RhGaSe3, point defect V_Ga⁰ in a sheet, 20-atom cell, from the pure elements
functional: r²SCAN
formation energy: 3.0 eV